With PET-MAD-S 1.6 (machine-learned potential), we obtain for LaPtAuGa2 (space group P4/nmm, no. 129) a bulk modulus K of 99 GPa.
Calculations on MgHgZnS3 (space group Imm2, no. 44) with SevenNet-l3i5+D3(BJ) (machine-learned potential) yield a bulk modulus K of 62 GPa.